Calculated properties

H3PO4-induced rupture of the Si-O linkage in the Si(CF3)(OH)2-OSiH3 cluster (a model of a low-k film or a silane monolayer) in aqueous solution (3 further explicit waters, etchant at 1 mol/L, associative path) was studied in PBE0-D3(BJ)/SMD//B3LYP-D4 (remark: this method missed its lab check), where its Gibbs energy of the reactant complex relative to the separated reactants (25 °C) equals 14.2 kJ/mol, its Gibbs energy of the first transition state relative to the separated reactants (Si-O forms, 25 °C) equals 31.4 kJ/mol, its Gibbs energy of the first intermediate relative to the separated reactants (adduct, 25 °C) equals 24.9 kJ/mol, its Gibbs energy of the second intermediate relative to the separated reactants (adduct, 25 °C) equals 39.0 kJ/mol, its Gibbs energy of the third transition state relative to the separated reactants (Si-O breaks, 25 °C) equals 50.7 kJ/mol and its Gibbs energy of the product complex relative to the separated reactants (25 °C) equals 18.6 kJ/mol.
The removal of one surface atom as ZrF(g) on initially unpassivated ZrN(100) with fluorine adsorbed to an areal density of 7.2 atoms/nm² (0.84 nm² cell) was studied in r2SCAN+rVV10 (remark: not checked against measurements; an upper bound), where its removal energy (at the easiest site found, with any ligands taken from the surface) equals 7.81 eV.
Within DD-PBE0 on HSE06 geometries, a defect pair of Sc incorporated on the Ga sublattice and a N self-interstitial in gallium(III) nitride (GaN) (charge +1, spin 1, about Cs symmetry, nucleus: Sc with 6 N at 2.03 to 2.64 Å, part of the defect, 2.12 Å from the atom with the most spin) is found to have a net spin on the atom (in its Voronoi cell) of 0.061 electrons.
Within transition-state theory on r2SCAN+rVV10, the etch step (*Ge)(*GeH)2Ge(OH) + H2O(g) → (*Ge)(*GeH)Ge(OH)2 + *GeH2 (H2O breaking the Ge-Ge chain bond) on H-Ge(110) surface with each top Ge atom singly terminated (1.36 nm² cell) (remark: this method missed its lab check on barriers) is found to have a log10 of the rate of crossing the barrier in s⁻¹ (from the gas at 1 Torr, per free site, 25 °C) of -25.6, a log10 of the rate of crossing the barrier in s⁻¹ (from the gas at 1 Torr, per free site, 250 °C) of -13.9, a log10 of the rate of crossing the barrier in s⁻¹ (from the gas at 1 Torr, per free site, 600 °C) of -7.5, a log10 of the rate constant of crossing the barrier in s⁻¹ (from the adsorbed state, 25 °C) of -21.8, a log10 of the rate constant of crossing the barrier in s⁻¹ (from the adsorbed state, 250 °C) of -7.9 and a log10 of the rate constant of crossing the barrier in s⁻¹ (from the adsorbed state, 600 °C) of -0.6.